r2SCAN+rVV10 predicts that the reaction Ga-O + H2S → Ga-SH + H-O of one molecule with one Ga-O bond in non-crystalline Ga2O3 (at one 1.91 Å bond picked for a low transition state, with the attacked Ga bonded to 5 O, and the leaving O to 3 Ga at angles of 120° and 121° to the bond, before the molecule comes) (remark: a learned potential made the glass) has a Bader atomic charge Q of the attacked gallium centre of 1.96 e and a q_Bader(leaving O) of -1.29 e.